orthorhombic AgAlTeSe (#24), wavelength: 589 by HSE06 with independent particles -> electronic permittivity by independent particles on HSE06's bands 6.32
triclinic Cu3Nb2O8 (#2) by HSE06 -> magnetic moment 0.0 μB/atom
rhombohedral HgInPSe (#160) by HSE06 -> theoretical least direct gap 0.60 eV, theoretical band gap with spin-orbit coupling 0.50 eV
hexagonal Zr6CoAl2 (#189) by r²SCAN -> bulk modulus 109 GPa
orthorhombic HfVW (#74) by r²SCAN -> density 13.38 g/cm³, energy above competing phases 1 meV/atom, cohesive energy 6.44 eV/atom, states at Fermi level 1.33 per eV per atom
pyrochlore Gd2Mo2O7 by r²SCAN -> formation energy -2.9 eV/atom
monoclinic TbFeGe2 (#11) by r²SCAN (remark: 4f moments left out) -> magnetic moment 0.0 μB/atom
hexagonal SrPd5 (#191) by r2SCAN+rVV10 -> magnetic moment 0.0 μB/atom
orthorhombic CaCo2Ga3 (#63) by r²SCAN -> formation energy -0.3 eV/atom
tetragonal BeZnPb2As4 (#82) by r²SCAN -> magnetic moment 0.0 μB/atom
Sr5Mn2N6 (C2/c) by r²SCAN -> density 4.75 g/cm³, energy above competing phases 50 meV/atom, cohesive energy 4.25 eV/atom
Li2Ca4Si4O13 (P-1) by diffusion Monte Carlo on cohesion (with LDA's fixed nodes, against r2SCAN) -> correction by diffusion Monte Carlo to the cohesive energy 0.01 eV per atom
tetragonal AgGaTe2 (silver gallium telluride) (#122) by r2SCAN+rVV10 -> density 5.96 g/cm³, energy above competing phases -25 meV/atom, cohesive energy 3.10 eV/atom [experiment: density 6.05 g/cm³ (chalcopyrite, X-ray), cohesive energy 2.81 eV per atom (heat of atomization)]
tetragonal YVO4 (yttrium orthovanadate) (#141) by r²SCAN -> formation energy -3.3 eV/atom
orthorhombic Zn2VO4 (#74) by r2SCAN+rVV10 -> density 5.58 g/cm³, energy above competing phases 19 meV/atom, cohesive energy 4.90 eV/atom [experiment: Zn2VO4 (Fd-3m): density 5200 kg/m³, or 5.2 g/cm³]
monoclinic Ba3Si2As4 (#15) by a photovoltaic cell's simulation (drift-diffusion, with HSE06's gap and AMSET on r2SCAN's bands) -> cell efficiency under the lamp 13.02 %, fill factor under the lamp 67 %, short-circuit current per watt under the lamp 457 mA/W, open-circuit voltage under the lamp 0.43 V